DFT results

DFT (PBE) gives the Hf-Ti-Ga compound HfTiGa4 (I-4m2) a density of states within about 0.4 eV of the Fermi energy of 0.359 states/eV per atom.
PET-OMAD-S (machine-learned potential) predicts that the Pd-Pt compound PdPt3 (Pm-3m) has a Hill shear modulus of 54.94 GPa, a Hill-averaged Young's modulus of 153.8 GPa, a highest Γ-point phonon frequency of the simulation cell of 212.2 cm⁻¹, a ΔH_mix from the Fm-3m end members Pt and Pd of -35.46 meV/atom, a Poisson's ratio (Voigt–Reuss–Hill average) of 0.399 and a longitudinal wave velocity of the polycrystalline aggregate of 4.114 km s⁻¹.